{"compound": "KPaSb2", "space_group": "R-3m", "method": "r²SCAN+rVV10", "computed least direct gap with spin-orbit coupling [eV]": 0.89}
{"compound": "tetragonal Fe2V", "space_group": "I4/mmm", "method": "DFT-r2SCAN", "interband ε2 (3 eV)": 27, "interband ε2 (5 eV)": 7.9}
{"compound": "orthorhombic Gd3NiSi2", "space_group": "Pnma", "method": "DFT-r2SCAN", "plasma frequency [eV]": 1.69, "rms Fermi velocity [×10⁵ m/s]": 2.31, "resistivity times mean free path [×10⁻¹⁶ Ω m²]": 42.6, "lowest plasma frequency [eV]": 0.87, "highest plasma frequency [eV]": 2.64, "resistivity times mean free path along best axis [×10⁻¹⁶ Ω m²]": 18.3}
{"compound": "BaB2S4", "space_group": "R-3c", "method": "r²SCAN+rVV10", "mean Bader basin volume (Ba) [Å³]": 28.2, "mean Bader basin volume (B) [Å³]": 4.4, "mean Bader basin volume (S) [Å³]": 32.2}
{"compound": "monoclinic BiMg4Ni", "space_group": "C2/c", "method": "DFT-r2SCAN", "permittivity at 633 nm (ε1)": -0.70, "permittivity at 633 nm (ε2)": 24}
{"compound": "monoclinic Ca3Mo2O14Si4", "space_group": "C2/c", "method": "r²SCAN+U shifted to the HSE06 gap", "onset of direct absorption at 1 per μm [eV]": 3.94, "computed onset above band gap [eV]": 0.74, "onset of direct absorption at 10 per μm [eV]": 4.27, "direct absorption at 589 nm [per μm]": 0.00, "efficiency of an ideal solar cell 0.5 μm thick by direct absorption [%]": 0.1}
{"compound": "triclinic C22H16F6O2S2", "space_group": "P-1", "method": "r²SCAN+rVV10", "elastic constant (C44) [GPa]": 5.3, "elastic constant (C55) [GPa]": 8.5, "elastic constant (C66) [GPa]": 5.7, "elastic constant (C14) [GPa]": 2.1, "elastic constant (C15) [GPa]": -1.1, "elastic constant (C16) [GPa]": -3.0}
{"compound": "tetragonal GePd2", "space_group": "P4/nmm", "method": "DFT-HSE06", "computed band gap [eV]": 0.00}
{"compound": "monoclinic AgNa3Pu2Se6", "space_group": "C2/m", "method": "r²SCAN+rVV10", "electron density of states mass [m_e]": 11, "effective density of conduction states at 300 K [per cm³]": 8.6e+20, "distance to the next conduction band of its spin [eV]": 0.00, "hole mass [m_e]": 2.0, "hole density of states mass [m_e]": 3.2, "effective density of valence states at 300 K [per cm³]": 1.4e+20}
{"compound": "La6IrSe3S2", "space_group": "C2/m", "method": "r²SCAN+rVV10", "reflectance (450 nm) [%]": 28, "reflectance (550 nm) [%]": 16, "reflectance (633 nm) [%]": 20, "reflectance (650 nm) [%]": 23}
{"compound": "hexagonal AgIn3Pd2Y3", "space_group": "P-62m", "method": "DFT-r2SCAN", "unscreened plasma energy of free electrons [eV]": 3.65, "least unscreened plasma energy over polarisations [eV]": 2.82, "lowest plasmon [eV]": 12.02, "sunlight absorbed by an opaque piece [%]": 43, "daylight through a 10 nm film [%]": 24, "width of hyperbolic range [eV]": 0.00}
{"compound": "orthorhombic AuCu2La", "space_group": "Cmcm", "method": "DFT-r2SCAN", "plasma frequency [eV]": 4.14, "rms Fermi velocity [×10⁵ m/s]": 5.12, "resistivity times mean free path [×10⁻¹⁶ Ω m²]": 15.8, "lowest plasma frequency [eV]": 3.28, "highest plasma frequency [eV]": 4.51, "resistivity times mean free path along best axis [×10⁻¹⁶ Ω m²]": 13.7}